When CsFeO₂ (space group P2₁3, #198) is calculated with HSE, the density is 4.85 g/cm³.
When FeNi₄AsTe₂ (space group Pc, #7) is calculated with r²SCAN, the density is 7.34 g/cm³, the energy above competing phases is 69 meV/atom, the cohesive energy is 3.98 eV/atom and the states at Fermi level is 0.58 per eV per atom.
We ran rev-vdW-DF2 on nitrogen dioxide (space group P2₁/m, #11) and found that its density is 2.04 g/cm³ and its energy above competing phases is 88 meV/atom. Measurements on NO2 (solid, Im-3) find a density of 1.979 g/cm³ (78 K).
When InAl₄As₅ (space group P2₁, #4) is calculated with r²SCAN+rVV10, the density is 4.19 g/cm³, the energy above competing phases is 6 meV/atom and the cohesive energy is 3.84 eV/atom.
When La₂CuSiN₄ (space group P-1, #2) is calculated with r²SCAN, the density is 5.79 g/cm³, the energy above competing phases is 142 meV/atom, the cohesive energy is 5.56 eV/atom and the states at Fermi level is 0.08 per eV per atom.
When PoTeSe (space group P2₁/m, #11) is calculated with rev-vdW-DF2, the density is 7.40 g/cm³, the energy above competing phases is 59 meV/atom and the states at Fermi level is 0.08 per eV per atom.
We ran r²SCAN+rVV10 on YReNSeF2 (space group P-1) and found that its density is 6.61 g/cm³, its energy above competing phases is 100 meV/atom and its cohesive energy is 5.91 eV/atom.
When Pt₃GeSe₅ (space group Cm, #8) is calculated with r²SCAN+rVV10, the density is 9.70 g/cm³, the energy above competing phases is 87 meV/atom, the cohesive energy is 4.41 eV/atom and the states at Fermi level is 0.28 per eV per atom.
We ran r²SCAN+rVV10 on Ru₃AlSb₄ (space group P-4n2, #118) and found that its density is 8.99 g/cm³, its energy above competing phases is 397 meV/atom, its cohesive energy is 4.38 eV/atom and its states at Fermi level is 0.56 per eV per atom.
When LiV₂Co₂Pd₇ (space group P4/mmm, #123) is calculated with GGA-PBEsol, the density is 10.15 g/cm³, the energy above competing phases is 55 meV/atom and the states at Fermi level is 0.83 per eV per atom.
We ran r²SCAN+rVV10 on platinum carbide (space group P-1, #2) and found that its density is 14.35 g/cm³, its energy above competing phases is 66 meV/atom, its cohesive energy is 6.85 eV/atom and its states at Fermi level is 0.56 per eV per atom.
We ran r²SCAN on W₅Mo (space group Cmmm, #65) and found that its density is 17.71 g/cm³, its energy above competing phases is 8 meV/atom, its cohesive energy is 7.57 eV/atom and its states at Fermi level is 0.39 per eV per atom.
When YSnVS₅ (space group C2/m, #12) is calculated with r²SCAN+rVV10, the density is 4.29 g/cm³, the energy above competing phases is 88 meV/atom, the cohesive energy is 4.77 eV/atom and the states at Fermi level is 0.06 per eV per atom.
We ran r²SCAN+U on Au2ZrTiO5 (space group P1) and found that its density is 8.19 g/cm³ and its energy above competing phases is 73 meV/atom.
When Fe₉S₈ (space group Fm-3m, #225) is calculated with r²SCAN, the density is 4.38 g/cm³, the energy above competing phases is 35 meV/atom, the cohesive energy is 4.33 eV/atom and the states at Fermi level is 0.25 per eV per atom.
When SmAlSF4 (space group P63/mmc) is calculated with r²SCAN+rVV10, the density is 4.98 g/cm³ and the energy above competing phases is 264 meV/atom.
We ran r²SCAN+rVV10 on CuC₅ (space group P-3m1, #164) and found that its density is 3.70 g/cm³, its energy above competing phases is 24 meV/atom, its cohesive energy is 7.09 eV/atom and its states at Fermi level is 0.05 per eV per atom.
We ran r²SCAN+U on Cu5V2O10 (space group P-3m1) and found that its density is 3.24 g/cm³ and its energy above competing phases is 38 meV/atom. When Cu5V2O10 (stoiberite, P21/c) is measured, the density is 4.96 g/cm³ (calculated from X-ray cell).
When AgSnTe₂ (space group Pmmn, #59) is calculated with r²SCAN+rVV10, the density is 7.32 g/cm³, the energy above competing phases is 22 meV/atom, the cohesive energy is 3.10 eV/atom and the states at Fermi level is 0.31 per eV per atom.
When PdSi6 (space group P21/m) is calculated with r²SCAN, the density is 3.45 g/cm³, the energy above competing phases is 53 meV/atom, the cohesive energy is 4.68 eV/atom and the states at Fermi level is 0.09 per eV per atom.
When SrLa₂ZnO₅ (space group P4/mmm, #123) is calculated with r²SCAN, the density is 5.89 g/cm³, the energy above competing phases is 300 meV/atom and the cohesive energy is 5.59 eV/atom.
We ran r²SCAN on GdNi2O4 (space group Fd-3m) and found that its density is 6.88 g/cm³, its energy above competing phases is 197 meV/atom, its cohesive energy is 5.42 eV/atom and its states at Fermi level is 0.56 per eV per atom.
We ran r²SCAN on Ti₁₇W₁₆B₃₂C₁₇ (space group P-6m2, #187) and found that its density is 9.40 g/cm³, its energy above competing phases is 22 meV/atom, its cohesive energy is 7.25 eV/atom and its states at Fermi level is 0.16 per eV per atom.
When Ga₂Ge₇ (space group P-3m1, #164) is calculated with r²SCAN, the density is 5.40 g/cm³, the energy above competing phases is 20 meV/atom, the cohesive energy is 3.63 eV/atom and the states at Fermi level is 0.07 per eV per atom.